Simulation summary

Q: What does r2SCAN give for monoclinic SrMg3Ag2 in C2/m?
A: The nearest-neighbour spacing d(Ag–Ag) is 2.70 Å, the distance between the nearest magnesium and silver atoms is 2.76 Å and the distance between the nearest strontium and silver atoms is 3.47 Å.

Task: estimate the r2SCAN result for tetragonal WCo3Al2 in P4/mmm.
Answer: distance between the nearest cobalt and aluminum atoms 2.44 Å and distance between the nearest tungsten and cobalt atoms 2.61 Å

Task: estimate the r2SCAN result for orthorhombic La5MgIn6 in Immm.
Answer: distance between the nearest magnesium and indium atoms 3.10 Å and distance between the nearest lanthanum and indium atoms 3.30 Å

Q: What does r2SCAN+rVV10 give for monoclinic C2H8Br3CdN in P21/c?
A: The distance between the nearest nitrogen and hydrogen atoms is 1.03 Å, the distance between the nearest hydrogen and carbon atoms is 1.09 Å, the distance between the nearest hydrogen and bromine atoms is 2.59 Å and the distance between the nearest cadmium and bromine atoms is 2.74 Å.

Q: What does r2SCAN give for monoclinic Fe2Co5 in C2/m?
A: The nearest-neighbour spacing d(Co–Co) is 2.42 Å and the distance between the nearest iron and cobalt atoms is 2.43 Å.

Task: estimate the r2SCAN+rVV10 result for monoclinic Tl2HgNpBr8 in P2/m.
Answer: distance between the nearest mercury and bromine atoms 2.47 Å, distance between the nearest neptunium and bromine atoms 2.77 Å and distance between the nearest thallium and bromine atoms 3.19 Å

Task: estimate the r2SCAN result for tetragonal Ti5Ru4Al in P4/mmm.
Answer: distance between the nearest titanium and ruthenium atoms 2.62 Å and distance between the nearest titanium and aluminum atoms 2.75 Å

Task: estimate the r2SCAN result for rhombohedral Na3PtRh3O8 in R-3m.
Answer: distance between the nearest platinum and oxygen atoms 2.04 Å, distance between the nearest rhodium and oxygen atoms 2.06 Å and distance between the nearest sodium and oxygen atoms 2.38 Å

Task: estimate the r2SCAN+rVV10 result for monoclinic CaAu2GeSe2S2 in C2.
Answer: distance between the nearest germanium and sulfur atoms 2.25 Å, distance between the nearest gold and sulfur atoms 2.32 Å, distance between the nearest germanium and selenium atoms 2.38 Å, distance between the nearest gold and selenium atoms 2.43 Å and distance between the nearest calcium and sulfur atoms 2.79 Å

Q: What does r2SCAN give for hexagonal Ta5Al3B in P63/mcm?
A: The distance between the nearest tantalum and boron atoms is 2.31 Å, the nearest-neighbour spacing d(Ta–Ta) is 2.65 Å and the distance between the nearest tantalum and aluminum atoms is 2.72 Å.

Q: What does r2SCAN give for cubic YAgAu4 in F-43m?
A: The nearest-neighbour spacing d(Au–Au) is 2.74 Å, the distance between the nearest silver and gold atoms is 3.22 Å and the distance between the nearest yttrium and gold atoms is 3.22 Å.

Q: What does r2SCAN give for tetragonal CaRuIrGa2 in P4/nmm?
A: The distance between the nearest iridium and gallium atoms is 2.49 Å, the distance between the nearest ruthenium and gallium atoms is 2.53 Å and the distance between the nearest calcium and gallium atoms is 3.13 Å.

Q: What does r2SCAN give for cubic Ni2ZnSn in Fm-3m?
A: The distance between the nearest nickel and tin atoms is 2.59 Å and the distance between the nearest nickel and zinc atoms is 2.59 Å.

Task: estimate the r2SCAN result for tetragonal V2MnCo in P4/mmm.
Answer: distance between the nearest vanadium and manganese atoms 2.48 Å and distance between the nearest vanadium and cobalt atoms 2.50 Å

Q: What does r2SCAN give for trigonal Sc4CNS2 in P-3m1?
A: The distance between the nearest scandium and nitrogen atoms is 2.30 Å, the distance between the nearest scandium and carbon atoms is 2.31 Å and the distance between the nearest scandium and sulfur atoms is 2.60 Å.

Q: What does r2SCAN give for tetragonal Ni5RhZn4 in P4/mmm?
A: The distance between the nearest nickel and zinc atoms is 2.49 Å and the distance between the nearest nickel and rhodium atoms is 2.57 Å.

Q: What does r2SCAN give for hexagonal La3NiWO6S3 in P63/m?
A: The distance between the nearest tungsten and oxygen atoms is 1.93 Å, the distance between the nearest nickel and sulfur atoms is 2.33 Å and the distance between the nearest lanthanum and oxygen atoms is 2.45 Å.

Q: What does r2SCAN+U give for monoclinic SrCoSeO6 in C2?
A: The distance between the nearest selenium and oxygen atoms is 1.79 Å, the distance between the nearest cobalt and oxygen atoms is 1.82 Å and the distance between the nearest strontium and oxygen atoms is 2.50 Å.

Q: What does r2SCAN give for CoNi5Pd2 in Immm?
A: The distance between the nearest cobalt and nickel atoms is 2.43 Å, the nearest-neighbour spacing d(Ni–Ni) is 2.44 Å and the nearest-neighbour spacing d(Pd–Pd) is 2.57 Å.

Task: estimate the r2SCAN+rVV10 result for monoclinic Y6GeTe5 in C2/m.
Answer: distance between the nearest yttrium and germanium atoms 2.82 Å and distance between the nearest yttrium and tellurium atoms 3.06 Å

Task: estimate the r2SCAN+rVV10 result for trigonal IrAsBr2 in P3m1.
Answer: distance between the nearest arsenic and bromine atoms 2.32 Å, distance between the nearest iridium and arsenic atoms 2.39 Å and distance between the nearest iridium and bromine atoms 2.68 Å

Q: What does r2SCAN give for orthorhombic CaNbO2N in Pmc21?
A: The distance between the nearest niobium and nitrogen atoms is 1.86 Å, the distance between the nearest niobium and oxygen atoms is 1.97 Å and the distance between the nearest calcium and oxygen atoms is 2.31 Å.

Task: estimate the r2SCAN+rVV10 result for triclinic KTa2Cl11 in P-1.
Answer: distance between the nearest tantalum and chlorine atoms 2.26 Å and distance between the nearest potassium and chlorine atoms 3.16 Å

Q: What does r2SCAN give for orthorhombic Nd2O2(CO3) in Cmcm?
A: The distance between the nearest carbon and oxygen atoms is 1.27 Å and the distance between the nearest neodymium and oxygen atoms is 2.38 Å.

Q: What does r2SCAN give for orthorhombic Ca3In2Sn in Cmmm?
A: The distance between the nearest calcium and tin atoms is 3.26 Å and the distance between the nearest calcium and indium atoms is 3.27 Å.

Task: estimate the r2SCAN+U result for monoclinic Ce5Zr2O12 in C2/m.
Answer: distance between the nearest zirconium and oxygen atoms 2.06 Å and distance between the nearest cerium and oxygen atoms 2.38 Å

Task: estimate the r2SCAN result for MnCu12Zn3 in P4/mmm.
Answer: nearest-neighbour spacing d(Cu–Cu) 2.56 Å, distance between the nearest copper and zinc atoms 2.56 Å and distance between the nearest manganese and copper atoms 2.58 Å

Q: What does r2SCAN give for trigonal Pd2In2Al in P-3m1?
A: The distance between the nearest palladium and aluminum atoms is 2.64 Å and the distance between the nearest palladium and indium atoms is 2.76 Å.

Q: What does r2SCAN give for La6NiAl2 in P-62m?
A: The distance between the nearest lanthanum and nickel atoms is 2.87 Å and the distance between the nearest lanthanum and aluminum atoms is 3.32 Å.

Task: estimate the r2SCAN result for La2Pd3Cu in Pmm2.
Answer: distance between the nearest palladium and copper atoms 2.47 Å, nearest-neighbour spacing d(Pd–Pd) 2.67 Å and distance between the nearest lanthanum and palladium atoms 3.12 Å

Task: estimate the r2SCAN+rVV10 result for monoclinic CsEu2I5 in P21/c.
Answer: distance between the nearest europium and iodine atoms 3.26 Å and distance between the nearest cesium and iodine atoms 3.73 Å

Q: What does r2SCAN+U+rVV10 give for Mg2CrBr6 in C2/m?
A: The distance between the nearest chromium and bromine atoms is 2.56 Å and the distance between the nearest magnesium and bromine atoms is 2.60 Å.